Crystal; Space group; Functional; Result
KZn4AsP2; R-3m; r²SCAN shifted to the HSE06 gap; "computed onset above band gap 0.28 eV; onset of direct absorption at 10 per μm 2.30 eV; direct absorption at 589 nm 2.2 per μm; efficiency of an ideal solar cell 0.5 μm thick by direct absorption 22.5 %"
Cs2VI5Cl; Cm; r²SCAN+U+rVV10; "electrons per atom (filled shells, Cs 5p) 6.0; band centre from the Fermi level (filled shells, Cs 5p) -7.41 eV; electrons per atom (filled shells, V 3d) 3.5; band centre from the Fermi level (filled shells, V 3d) -2.11 eV; electrons per atom (filled shells, I 5p) 5.4; band centre from the Fermi level (filled shells, I 5p) -1.56 eV"
La2Rh3Si5; Ibam; r2SCAN meta-GGA; resistivity times mean free path along worst axis 35.9 ×10⁻¹⁶ Ω m²
Sc2Mg3Au2Zn; P-4m2; r2SCAN meta-GGA; "unscreened plasma energy of free electrons 4.13 eV; least unscreened plasma energy over polarisations 3.74 eV; lowest plasmon 12.25 eV; plasmonic quality −ε1/ε2 at 633 nm 0.33; sunlight absorbed by an opaque piece 42 %; daylight through a 10 nm film 41 %"
AgCd3PS6; Cc; r²SCAN shifted to the HSE06 gap; "refractive index at 589 nm (along b) 2.45; refractive index at 589 nm (at 4° from c) 2.45; refractive index at 589 nm (nearly perpendicular to the bc plane) 2.46"
CrO(PO4); Pnma; r²SCAN+U; "bulk over shear modulus 1.21; longitudinal sound speed 5.08 km/s; transverse sound speed 3.19 km/s; mean sound speed 3.51 km/s; Debye temperature 457 K; minimum lattice thermal conductivity 1.2 W/(m K)"
HgMnGa4Se8; C2; r²SCAN+rVV10; "electron density of states mass 0.17 m_e; effective density of conduction states at 300 K 1.8e+18 per cm³; distance to the next conduction band of its spin 0.72 eV; hole mass 2.2 m_e; hole density of states mass 5.3 m_e; effective density of valence states at 300 K 3.1e+20 per cm³"
NaAg2AsS4; I-42m; r2SCAN meta-GGA; "electron density of states mass 0.28 m_e; effective density of conduction states at 300 K 3.7e+18 per cm³; distance to the next conduction band 1.68 eV; hole mass 0.94 m_e; hole density of states mass 1.5 m_e; effective density of valence states at 300 K 4.6e+19 per cm³"